Calculated properties

ωB97M-V//ωB97X-D3(BJ) gives the gas-phase dissociation Ta(tBu)Cl4⁻ → TaCl4 + tBu⁻ (remark: not checked against measurements) a dissociation energy at 0 K of 4.32 eV.
rev-vdW-DF2 gives the reaction Ir(chd)* → Ir* + chd* on Ir(211) (chd: 1,3-cyclohexadiene) (remark: this method missed its lab check; the barrier may be far too high, as the path may not begin at the reactant's lowest pose; DFT didn't follow the whole path) an activation energy from the adsorbed reactant of 0.88 eV.
PBE0-D3(BJ)//ωB97X-D3(BJ) gives the gas-phase ion-pair formation e⁻ + Ru(C2Me2)(CO)4 → Ru(C2Me2)(CO)3⁻ + CO⁺ + e⁻ (C2Me2: 2-butyne) (remark: not checked against measurements) a 0 K thermochemical threshold energy of 13.64 eV.
transition-state theory on rev-vdW-DF2//r2SCAN+rVV10 predicts that MoO2Cl2 adsorbed on a full inhibitor layer of phenol (bound by phenol → C6H5O* + H*; 1.7 per nm²), less one molecule per cell, on NH₂/NH-terminated amorphous Si₃N₄ (4.3 NH₂/nm², 4.3 NH/nm²) (1.16 nm² cell, gas at 10 Pa) (remark: not checked against measurements; one patch of a glass that a learned potential made; the slab has a lower form; with estimated vibrations) has a common logarithm of the fraction of sites occupied by the intact molecule at equilibrium at 400 °C, disregarding reactions of -5.4.